Task: estimate the r²SCAN ΔSCF on r²SCAN+rVV10 geometries result for a surface Cu atom (bonded to 8 Cu, and to Si of the adsorbate; level with the adsorbate-free surface's top heavy atom) beside reacted SiH2Cl2 (split into ClH2Si (on Cu) and Cl (on Cu)) on bare Cu(100) slab (coverage = 0.99/nm2) (remark: its lab check passed, but had no case like this; other products may be lower).
Answer: EB(Cu 2p3/2) (EF = 0, calibrated to one experimental line) 933.07 eV, Cu 2p3/2 relative binding energy (substrate line set to zero) 0.26 eV, initial-state component of the Cu 2p3/2 binding energy shift with respect to the substrate line 0.33 eV and final-state component of the Cu 2p3/2 CLS (referenced to the substrate line) -0.07 eV

Task: estimate the r²SCAN ΔSCF on r²SCAN+rVV10 geometries result for a Cu atom (in C5H7CuO2; bonded to 2 O, and to O of the surface) of the adsorbed product of the step O-H* + Cu(acac)2 → O-Cu(acac)* + Hacac on (101) face of alpha-cristobalite SiO2 carrying 4.9 hydroxyls per square nanometre as single silanols (coverage = 0.61/nm2) (remark: its lab check passed, but had no case like this; its calibration, in a metal, may not carry over; the product may have lower forms; less sure, as electrons probably drifted into a level that the hole pulls down; about the mean of a spin-split line; less sure for a transition metal in a compound).
Answer: Cu 2p3/2 BE (vs. E_vac of the adsorbate-free surface, one-point calibration to experiment) 939.38 eV

Q: What does HSE06 ΔSCF on r²SCAN+rVV10 geometries give for a surface Cu atom (bonded to O, and to N of the adsorbate; 0.5 Å below the adsorbate-free surface's top heavy atom) beside intact adsorbed pyridine on bare, unpassivated (111) Cu2O (coverage = 0.81/nm2) (remark: its lab check passed, but had no case like this; another termination may be more stable; the surface is metastable, as it has a lower form; includes a rearrangement of the slab; its calibration, in a metal, may not carry over; less sure for a transition metal in a compound)?
A: The Cu 2p3/2 BE (vs. E_vac of the adsorbate-free surface, one-point calibration to experiment) is 937.98 eV.